DFT results

I-42d ZnSiAs2(110)/I-42d AgAlS2(110) junction, lattice match 2 | r2SCAN+rVV10 with dielectric-dependent hybrid r2SCAN band edges (remark: this method missed its lab check) | valence band discontinuity ΔEv (positive if higher in the film) 1.44 eV | conduction band discontinuity ΔEc (positive if higher in the film) -0.59 eV
C2/m Al2O3(100)/P63/mmc K3P(10-11) junction | r2SCAN+rVV10 with HSE06 band edges | valence band discontinuity ΔEv (positive if higher in the film) -3.64 eV | conduction band discontinuity ΔEc (positive if higher in the film) 2.13 eV
R3m Sb2TeSe2(0001)/R-3c AlF3(01-12) junction | r2SCAN+rVV10 with HSE06 band edges | valence band discontinuity ΔEv (positive if higher in the film) 8.35 eV | conduction band discontinuity ΔEc (positive if higher in the film) -1.89 eV
R-3 MgPdF6(01-12)/Pbca HfO2(010) junction | r2SCAN+rVV10 with HSE06 band edges | valence band discontinuity ΔEv (positive if higher in the film) -1.63 eV | conduction band discontinuity ΔEc (positive if higher in the film) -3.40 eV
Pnma Sb2S3(100)/Fd-3m Ge(110) junction | r2SCAN+rVV10 with HSE06 band edges | valence band discontinuity ΔEv (positive if higher in the film) -1.53 eV | conduction band discontinuity ΔEc (positive if higher in the film) -0.41 eV
I41/amd HfSiO4(110)/P42/mnm NiF2(100) junction | r2SCAN+rVV10 with HSE06 band edges | valence band discontinuity ΔEv (positive if higher in the film) 0.16 eV | conduction band discontinuity ΔEc (positive if higher in the film) 1.46 eV
R-3m YOF(0001)/C2/c Ta2O5(110) junction | r2SCAN+rVV10 with HSE06 band edges | valence band discontinuity ΔEv (positive if higher in the film) -0.38 eV | conduction band discontinuity ΔEc (positive if higher in the film) 1.60 eV
Pnma NdBO3(011) on Fdd2 PdF4(100) | r2SCAN+rVV10 with HSE06 band edges (remark: 4f levels left out) | valence band discontinuity ΔEv (positive if higher in the film) 1.00 eV | conduction band discontinuity ΔEc (positive if higher in the film) 4.47 eV
Fm-3m MgO(100)/P63/mmc Al5C3N(0001) junction | r2SCAN+rVV10 with HSE06 band edges | valence band discontinuity ΔEv (positive if higher in the film) -2.54 eV | conduction band discontinuity ΔEc (positive if higher in the film) 1.85 eV
F-43m AlP(110)/I-42d CuAlS2(110) junction, lattice match 3 | HSE (remark: this method missed its lab check) | valence band discontinuity ΔEv (positive if higher in the film) 0.27 eV | conduction band discontinuity ΔEc (positive if higher in the film) -0.60 eV
I-42d AgInS2(101) on Pna21 ZnCl2(010) | r2SCAN+rVV10 with HSE06 band edges | valence band discontinuity ΔEv (positive if higher in the film) 2.35 eV | conduction band discontinuity ΔEc (positive if higher in the film) -1.76 eV
P-4m2 InGaP2(112) [zincblende (110)] on Fm-3m SrTe(100) | r2SCAN+rVV10 with HSE06 band edges | valence band discontinuity ΔEv (positive if higher in the film) -0.01 eV | conduction band discontinuity ΔEc (positive if higher in the film) -0.42 eV
Pnma SrCaSn(100) on P42/mnm ZnSb2O6(101) | r2SCAN+rVV10 with HSE06 band edges | valence band discontinuity ΔEv (positive if higher in the film) 3.16 eV | conduction band discontinuity ΔEc (positive if higher in the film) 0.96 eV
Pnma LaBO3(100)/R-3 ZnPtF6(01-12) junction | r2SCAN+rVV10 with HSE06 band edges | valence band discontinuity ΔEv (positive if higher in the film) 1.24 eV | conduction band discontinuity ΔEc (positive if higher in the film) 3.71 eV
Pnna BiTaO4(010) on P42/mnm SnO2(101) | r2SCAN+rVV10 with HSE06 band edges | valence band discontinuity ΔEv (positive if higher in the film) 0.35 eV | conduction band discontinuity ΔEc (positive if higher in the film) 1.71 eV
F-43m CdTe(100)/F-43m InSb(100) junction, lattice match 2 | r2SCAN+rVV10 with HSE06 band edges | valence band discontinuity ΔEv (positive if higher in the film) -0.44 eV; vs lab value: the interface of InSb with CdTe: valence band offset = 0.87 eV (in size, (100) face, room temperature deposit, not ordered, abrupt interface, soft X-ray photoemission)